Simulation summary

crystal  symmetry  case  method  result
TiMoAl10  R-3  Sn dopant on an Al site (next to 9 Al and 3 Ti), sublattice concentration 1/40  DFT (r2SCAN)  density of states within about 0.4 eV of the Fermi level 0.355 states/eV per atom
MnP-type ZrTe  Pnma  (100) surface, 7.4 Å film  DFT (PBE)  work function 4.51 eV
YGe2TaO8  I-4  -  DFT (PBEsol)  mean electronic relative permittivity 4.959; long-wavelength refractive index (mean over directions) 2.227; birefringence (extraordinary less ordinary index) -0.087
ZrSnS3Se  P3m1  neutral missing Se atom, relative to the pure elements, supercell of 24 atoms  r2SCAN+D3(BJ)  defect formation energy 3.64 eV
B27 TiSi  -  (001) face, slab thickness = 7.4 Å  DFT-LDA  work function 4.30 eV
pyrite-type SiP2  Pa-3  neutral Si vacancy, 24-atom cell  DFT (r2SCAN)  density of states within about 0.4 eV of the Fermi level 0.294 states/eV per atom
TaAl  R-3m  -  DFT (PBE)  density of states within about 0.2 eV of the Fermi level 0.641 states/eV per atom; mean Fermi velocity 4.751 10⁵ m/s
Ba2InBi  Amm2  (110) face, slab thickness = 5.4 Å  PET-OMAD-S (machine-learned potential)  surface energy 0.37 J/m2